Computed values

ScAgCuZn (F-43m) by DFT (r2SCAN) => volume per atom 16.0 Å^3/atom